According to r2SCAN+rVV10, single Sb atom on freestanding pristine monolayer 1T-TiS₂ (at the top of the penetration barrier) has an out-of-plane distance from the center plane of the sheet of 0.67 angstrom, a q_Bader(Sb) of 0.64 e, a minimum Sb–S distance of 2.47 angstrom, a minimum Sb–Ti distance of 2.62 angstrom and a structural deformation energy of the sheet of 4.95 eV.
According to r²SCAN, the Cr interstitial (Crᵢ) in diamond cubic Si (total magnetic moment 5 μB for q = +1 and 4 μB for q = 0) (remark: from an extrapolated curve; such barriers missed their lab check, and real ones can be far lower) has a classical barrier for electron capture at charge state +1 (configuration-coordinate diagram) of 0.00 eV and a classical barrier for hole capture at charge state 0 (configuration-coordinate diagram) of 1.64 eV.
According to RPBE+D4, C solute at the Ir(111)∥BLG coincidence-lattice interface (0.83 nm² per solute atom, 13:16 coincidence of surface unit cells, 13.9° in-plane rotation, strain in graphene of -0.5% and -0.5%) (remark: the same calculation in r2SCAN missed its lab check; an idealized interface, with no sites tried inside the graphene) has a change in ideal work of separation per segregant atom, Rice-Wang thermodynamic model, segregant on the Ir fracture surface (negative if embrittling) of -0.14 eV.
At the HSE06-D3(BJ)//r2SCAN+rVV10 level, the reaction Si3H8 → SiH2(SiH3)* + SiH3* (opening one of the surface's Si-O bonds) on dried amorphous SiO2, with strained, exposed Si and 1.4 free OH per nm² (1.45 nm² cell) (remark: not checked against measurements; one patch of a glass that a learned potential made; the slab has a lower form) shows an energy change of reaction from isolated reactants to adsorbed products of -1.42 eV.